Within PBE0-D3(BJ)/SMD//B3LYP-D4, the aqueous cleavage of the Si-O bond of Si(CH2SiH3)(OH)2-OSiH3 (a cluster model of a low-k film or a silane's monolayer) by HF2⁻ (3 further explicit waters, etchant at 1 mol/L, associative path) (remark: this method missed its lab check) is found to have a G(TS1) − G(separated reactants) for Si–F formation at 25 °C of 60.9 kJ/mol, a Gibbs free energy of the intermediate (adduct) relative to the separated reactants at 25 °C of 46.5 kJ/mol and a Gibbs free energy ΔG at 25 °C of the second transition state, in which the Si–O bond breaks and H is transferred, referenced to infinitely separated reactants of 62.3 kJ/mol.

Within ωB97M-V/C-PCM//B3LYP-D4, the rupture of the Ge–N linkage of GeF₃-NH₂, a molecular model of the oxidised germanium nitride surface, by the F⁻ anion in aqueous medium (3 additional explicit water molecules, 1 M etchant, associative mechanism) (remark: this method missed its lab check; no saddle was found, so a constrained structure stands in for it) is found to have a G(TS1) − G(separated reactants) for Ge–O formation at 25 °C of 28.7 kJ/mol.

Within PBE0-D3(BJ)/SMD//B3LYP-D4, the oxidative attack of peracetic acid on the Ge–Sn bond of Ge(OH)₃–SnH₃ (a cluster mimicking GeSn) in aqueous medium (3 additional explicit water molecules, 1 M etchant, stepwise oxidation) (remark: this method missed its lab check; a structure keeps a stray imaginary mode) is found to have a G(TS1) − G(separated reactants) for Ge–O formation at 25 °C of 74.8 kJ/mol.

Si-H bond cleavage in Si(OSiH₃)₂(SiH₃)-H (cluster model of Si native oxide) by aqueous HF₂⁻ (3 additional explicit water molecules, 1 M etchant, associative mechanism) was studied in ωB97M-V/C-PCM//B3LYP-D4 (remark: this method missed its lab check), where its Gibbs energy of activation for TS1 measured from the separated reactants (Si-F formation and H transfer, 25 °C) equals 51.6 kJ/mol, its Gibbs free energy of the intermediate (adduct) relative to the separated reactants at 25 °C equals 29.6 kJ/mol and its ΔG(separated reactants → TS2) for Si–H bond cleavage with transfer of H at 25 °C equals 62.9 kJ/mol.

Si–O bond cleavage in water of the SiON model cluster Si(NH₂)₂(OH)–OSiH₃ by HF with added H₃PO₄ (with 3 extra water molecules treated explicitly, 1 mol L⁻¹ preassembled etchant, via an associative pathway) was studied in LC-ωPBE-D3(BJ)/SMD//B3LYP-D4 (remark: this method missed its lab check; no saddle was found, so a constrained structure stands in for it), where its G(TS1) − G(separated reactants) for Si–F formation at 25 °C equals 2.1 kJ/mol.

Within LC-ωPBE-D3(BJ)/SMD//B3LYP-D4, Si–H bond cleavage in SiH₂(OH)-H by HF in aqueous solution (3 additional explicit water molecules, 1 M etchant, associative mechanism) (remark: this method missed its lab check; in ωB97M-V/SMD it lies below a neighboring minimum, so is no barrier from that side) is found to have a ΔG(separated reactants → TS1) for Si-F formation with 2 H transfers at 25 °C of 51.5 kJ/mol.

the aqueous SiF₃-NHCH₃ + HF₂⁻ reaction (Si–N cleavage, SiCN cluster model) (3 additional explicit water molecules, 1 M etchant, associative mechanism) was studied in LC-ωPBE-D3(BJ)/SMD//B3LYP-D4 (remark: this method missed its lab check; no saddle was found, so a constrained structure stands in for it; in ωB97M-V/SMD it lies below a neighboring minimum, so is no barrier from that side), where its G(TS1) − G(separated reactants) for Si–F formation at 25 °C equals 28.0 kJ/mol.

Within LC-ωPBE-D3(BJ)/SMD//B3LYP-D4, the cleavage of the Si-N bond in Si(NH₂)₂(OH)-N(SiH₃)₂ (Si3N4 cluster model) by aqueous HF in the presence of H₃PO₄ (with 3 extra water molecules treated explicitly, 1 mol L⁻¹ preassembled etchant, via an associative pathway) (remark: this method missed its lab check; in ωB97M-V/SMD it lies below a neighboring minimum, so is no barrier from that side) is found to have a G(TS1) − G(separated reactants) for Si–O formation at 25 °C of -4.0 kJ/mol.

Within r2SCAN-D4/SMD//B3LYP-D4, oxidation of Si(SiH₃)₂F-H at its Si-H bond by CH3C(O)OOH with added HF in aqueous solution (cluster model of Si) (1 mol dm⁻³ preassociated etchant, 3 further water molecules treated explicitly, oxidation in more than one elementary step) (remark: this method missed its lab check; in ωB97M-V/SMD it lies below a neighboring minimum, so is no barrier from that side) is found to have a Gibbs energy of activation for TS1 measured from the separated reactants (Si-O formation and H transfer, 25 °C) of 27.6 kJ/mol.

the In-Sb bond-breaking step in wet etching of InSb (modeled by the In(OH)₂(H₂O)-SbH₂ cluster) by liquid water (hydrolysis in pure water, 3 additional explicit water molecules) was studied in ωB97M-V/SMD//B3LYP-D4 (remark: this method missed its lab check; includes the metal's uptake of water; the metal may hold too few waters), where its Gibbs energy of the first transition state relative to the separated reactants (2 In-O bonds form and In-Sb breaks, 25 °C) equals 106.5 kJ/mol, its ΔG(INT) relative to reactants at infinite separation, bond broken, no new group other than water on the metal, 25 °C equals 91.0 kJ/mol, its G(TS2) − G(separated reactants) for H transfer at 25 °C equals 114.1 kJ/mol and its product-complex free energy at 25 °C, referenced to the free reactants equals 53.0 kJ/mol.

the oxidation by aqueous H₂O₂ plus HCl of the Si-Si back bond of Si(OH)F-Si on an edge of an H-capped Si10 cluster ((100) model) (1 mol dm⁻³ preassociated etchant, 3 further water molecules treated explicitly, oxidation in more than one elementary step) was studied in LC-ωPBE-D3(BJ)/SMD//B3LYP-D4 (remark: this method missed its lab check; in ωB97M-V/SMD it lies below a neighboring minimum, so is no barrier from that side), where its ΔG(separated reactants → TS1) for Si-O formation with 2 H transfers at 25 °C equals 48.1 kJ/mol.

the aqueous oxidation of the Si-Sn bond of SiH3-SnH3 (a cluster model of SiGeSn) by peracetic acid (3 further explicit waters, etchant at 1 mol/L, multistep oxidation) was studied in r2SCAN-D4/SMD//B3LYP-D4 (remark: this method missed its lab check; no saddle was found, so a constrained structure stands in for it), where its G(TS1) − G(separated reactants) for Si–O formation at 25 °C equals 82.0 kJ/mol.

Within r2SCAN-D4/SMD//B3LYP-D4, Si–Si bond oxidation by H₂O₂ in the presence of HF in water (SiH(SiH₃)F-SiH₃ cluster model of Si) (1 mol dm⁻³ preassociated etchant, 3 further water molecules treated explicitly, oxidation in more than one elementary step) (remark: this method missed its lab check; in ωB97M-V/SMD it lies below a neighboring minimum, so is no barrier from that side) is found to have a Gibbs energy of activation for TS1 measured from the separated reactants (Si-O formation and H transfer, 25 °C) of 33.9 kJ/mol.

aqueous-phase Si-H bond rupture in the silicon model Si(SiH₃)₂F-H by H₃O⁺-driven acid hydrolysis (3 additional explicit water molecules, 1 M etchant, associative mechanism) was studied in r2SCAN-D4/SMD//B3LYP-D4 (remark: this method missed its lab check; no saddle was found, so a constrained structure stands in for it; probably too high, as the hydronium must stay beside the bond), where its G(TS1) − G(separated reactants) for Si–O formation at 25 °C equals 75.8 kJ/mol.

the cleavage of the Ge–O bond by aqueous F⁻ in the GeH₂(SiH₃)-OH cluster model of SiGe (3 additional explicit water molecules, 1 M etchant, associative mechanism) was studied in r2SCAN-D4/SMD//B3LYP-D4 (remark: this method missed its lab check; no saddle was found, so a constrained structure stands in for it), where its G(TS1) − G(separated reactants) for Ge–F formation at 25 °C equals 63.6 kJ/mol and its Gibbs free energy ΔG at 25 °C of the second transition state, in which the Ge–O bond breaks and H is transferred, referenced to infinitely separated reactants equals 81.2 kJ/mol.

the aqueous oxidation of the Si-Sb bond of SiF3-SbH2 (a cluster model of antimony-doped silicon) by HO2⁻ (3 additional explicit water molecules, 1 M etchant, stepwise oxidation) was studied in LC-ωPBE-D3(BJ)/SMD//B3LYP-D4 (remark: this method missed its lab check; no saddle was found, so a constrained structure stands in for it), where its G(TS1) − G(separated reactants) for Si–O formation at 25 °C equals 20.2 kJ/mol.